Calculated properties

Formula & Functional & Result \\
\hline
LaInO3/BaSnO3 on PrScO3(001) & a dielectric-dependent hybrid + spin-orbit coupling & hole barrier from the first layer into the second 0.858 eV; calculated first layer's gap 4.899 eV; calculated second layer's gap 3.555 eV \\
scheelite-type CaZnF$_4$(112)/cubic BeS(110) heterojunction & r²SCAN+rVV10 with HSE06 band edges & valence offset (film less substrate) -3.60 eV; conduction offset (film less substrate) 0.15 eV \\